Computed values

Task: estimate the r2SCAN shifted to the HSE06 gap result for K3TaCl2F6 [P-3m1].
Answer: lowest photon energy with direct absorption coefficient α_dir ≥ 1 μm⁻¹ 5.33 eV, calculated optical absorption onset relative to Eg 0.01 eV, lowest photon energy with direct absorption coefficient α_dir ≥ 10 μm⁻¹ 8.13 eV, α at 589 nm (direct transitions only) 0.00 per μm and ideal solar cell efficiency η (thickness L = 0.5 μm, direct absorption) 0.0 %

Q: What does r2SCAN give for PtNi6Co5 [Cmmm, no. 65]?
A: The magnetic moment on the platinum atom is 0.36 Bohr magnetons.

Q: What does r2SCAN give for InTiHfC [P-3m1, no. 164]?
A: The ε2^inter(3 eV) is 13 and the ε2^inter(5 eV) is 11.

Task: estimate the r2SCAN result for HfPt2Au [P4/mmm].
Answer: avg. Bader charge (Hf) 1.99 e, avg. Bader charge (Pt) -0.85 e and avg. Bader charge (Au) -0.29 e

Task: estimate the r2SCAN result for Os2KO6 [P-1, no. 2].
Answer: 24 component of the elastic stiffness tensor in Voigt notation 18.6 GPa, 25 component of the elastic stiffness tensor in Voigt notation -17.8 GPa, 26 component of the elastic stiffness tensor in Voigt notation 34.8 GPa, 34 component of the elastic stiffness tensor in Voigt notation 1.5 GPa, 35 component of the elastic stiffness tensor in Voigt notation -30.5 GPa and 36 component of the elastic stiffness tensor in Voigt notation 22.7 GPa

Q: What does r2SCAN give for VSc2C2 [C2/c, no. 15]?
A: The shear modulus μ is 105 GPa, the elastic modulus (E) is 251 GPa, the transverse contraction ratio is 0.20, the theoretical density is 4.03 g/cc, the inverse volume compressibility is 137 GPa and the universal anisotropy index A^U is 0.33.

Q: What does r2SCAN give for AlNi2Sc4Ge4 [C2/m, no. 12]?
A: The number of electrons in occupied 4s states per Ge atom is 1.4, the germanium 4s band centre (filled states only, Fermi level at zero) is -9.20 eV, the number of electrons in occupied 4p states per Ge atom is 3.3 and the germanium 4p band centre (filled states only, Fermi level at zero) is -3.25 eV.

Task: estimate the r2SCAN+rVV10 result for AuSbTe [C2/c, no. 15].
Answer: shear modulus μ 25.3 GPa, elastic modulus (E) 62.2 GPa, transverse contraction ratio 0.23, theoretical density 9.09 g/cc, inverse volume compressibility 36.0 GPa and universal anisotropy index A^U 1.1

Task: estimate the r2SCAN result for Pt2CoMg [P4/mmm, no. 123].
Answer: abs(CQ) for Co 64.4 MHz and frequency of the uppermost Co NQR line 13.8 MHz

Q: What does r2SCAN give for CoEuSiN [P4/nmm, no. 129]?
A: The formation energy is -0.97 eV per atom.

Task: estimate the r2SCAN result for Y4HfPd15 [P4/mmm].
Answer: unscreened plasma energy of the conduction electrons 3.97 eV, smallest principal value of unscreened ħω_p 3.87 eV, lowest-energy plasmon 9.53 eV, total solar absorptance of an opaque surface 50 %, daylight transmittance of a 10 nm film 16 % and width of the hyperbolic frequency range 0.00 eV

Q: What does r2SCAN+U shifted to the HSE06 gap give for VMg3Cs2F12 [C2/m, no. 12]?
A: The n∞ is 1.48, the ion-clamped dielectric constant is 2.18, the refractive index at 589 nm is 1.49, the Δn(λ → ∞) is 0.012, the Δn(589 nm) is 0.014 and the Abbe number is 56.

Task: estimate the r2SCAN result for Au3AgCa4 [Pmm2, no. 25].
Answer: L* 77, color coordinate a* 6, CIE b* 1 and C* (CIELAB color) 6

Task: estimate the r2SCAN result for InSc4S2 [Cmcm, no. 63].
Answer: volume-normalised absorption cross-section of a small spherical particle in water over 400–700 nm 22 μm²/μm³ and volume-normalised absorption cross-section of a small spherical particle in water over 700–1350 nm 7.5 μm²/μm³

Q: What does r2SCAN+rVV10 give for LuBi3O4Cl4 [Amm2]?
A: The formation energy is -1.99 eV per atom.

Task: estimate the r2SCAN result for Sn5La3 [Cmcm, no. 63].
Answer: avg. Bader charge (La) 1.35 e and avg. Bader charge (Sn) -0.81 e

Q: What does r2SCAN give for the 99Ru Mössbauer spectrum of SrRuGe3 [P63/mmc]?
A: The Ru isomer shift δ (vs. Ru metal) is -0.57 mm/s, the quadrupolar coupling constant at the Ru nucleus is 0.35 mm/s, the electric field gradient Vzz at Ru is 4.54 ×10²¹ V/m² and the EFG asymmetry parameter η at the Ru site is 0.00.

Q: What does r2SCAN+rVV10 give for MnAgP2S6 [C2, no. 5] (remark: elastically unstable)?
A: The 46 component of the elastic stiffness tensor in Voigt notation is -19.4 GPa.

Q: What does r2SCAN+rVV10 give for Co2NiSe6 [C2/m, no. 12] (remark: elastically unstable)?
A: The 44 component of the elastic stiffness tensor in Voigt notation is 25.3 GPa, the 55 component of the elastic stiffness tensor in Voigt notation is 12.2 GPa, the 66 component of the elastic stiffness tensor in Voigt notation is -7.2 GPa, the 15 component of the elastic stiffness tensor in Voigt notation is -2.0 GPa, the 25 component of the elastic stiffness tensor in Voigt notation is -19.1 GPa and the 35 component of the elastic stiffness tensor in Voigt notation is -17.3 GPa.

Q: What does r2SCAN+U give for Mn2MgRb3F9 [P-3m1, no. 164]?
A: The abs(CQ) for Mn is 1.01 MHz and the frequency of the uppermost Mn NQR line is 0.302 MHz.

Q: What does r2SCAN give for In2Ba [Imma, no. 74]?
A: The volume is 32.6 Å³ per atom.

Task: estimate the r2SCAN result for AlTaMn2 [P4/mmm, no. 123].
Answer: volume-normalised absorption cross-section of a small spherical particle in water over 400–700 nm 12 μm²/μm³ and volume-normalised absorption cross-section of a small spherical particle in water over 700–1350 nm 5.4 μm²/μm³

Q: What does r2SCAN give for SnZnPdRh [F-43m, no. 216]?
A: The reflectivity for light of wavelength 450 nm is 33 %, the reflectivity for light of wavelength 550 nm is 40 %, the reflectivity for light of wavelength 633 nm is 43 % and the reflectivity for light of wavelength 650 nm is 45 %.

Task: estimate the r2SCAN result for NiMgSi [Pnma, no. 62].
Answer: Ni 3d contribution to N(EF) in states per eV per Ni atom 0.44 and Si 3p contribution to N(EF) in states per eV per Si atom 0.44

Q: What does r2SCAN give for FeNiAs [Pm]?
A: The Fe 3d contribution to N(EF) in states per eV per Fe atom is 0.48, the Ni 3d contribution to N(EF) in states per eV per Ni atom is 0.21, the As 4s contribution to N(EF) in states per eV per As atom is 0.019 and the As 4p contribution to N(EF) in states per eV per As atom is 0.098.

Q: What does r2SCAN+rVV10 give for PtNi3Se8 [R-3m, no. 166]?
A: The L* is 76, the color coordinate a* is 2, the CIE b* is 1 and the C* (CIELAB color) is 2.

Q: What does r2SCAN give for AlGaAuCa [C2/m, no. 12]?
A: The real part of the dielectric constant at a wavelength of 633 nm is -1.6 and the imaginary relative permittivity (2nk) at 633 nm is 24.

Q: What does r2SCAN give for Pd14NbSb [P4/mmm, no. 123]?
A: The bulk resistivity times mean free path along the axis where the product is largest is 15.2 ×10⁻¹⁶ Ω m².

Q: What does r2SCAN+U give for FeCrIrO6 [P-31c]?
A: The calculated full band gap of the gapped spin channel is 1.63 eV.

Task: estimate the r2SCAN result for Ta5Nb [Cmmm].
Answer: K0 198 GPa

Q: What does r2SCAN+rVV10 give for MgAs2 [P21/c]?
A: The 11 component of the elastic stiffness tensor in Voigt notation is 69.0 GPa, the 12 component of the elastic stiffness tensor in Voigt notation is 35.5 GPa, the 13 component of the elastic stiffness tensor in Voigt notation is 33.8 GPa, the 22 component of the elastic stiffness tensor in Voigt notation is 65.1 GPa, the 23 component of the elastic stiffness tensor in Voigt notation is 19.2 GPa and the 33 component of the elastic stiffness tensor in Voigt notation is 79.6 GPa.

Task: estimate the r2SCAN result for Ru2VMg [P4/mmm, no. 123].
Answer: abs(CQ) for V 1.43 MHz, frequency of the uppermost V NQR line 0.307 MHz, electric field gradient Vzz at Ru -1.80 ×10²¹ V/m², EFG asymmetry parameter η at the Ru site 0.00, abs(CQ) for Ru 20.0 MHz and frequency of the uppermost Ru NQR line 6.01 MHz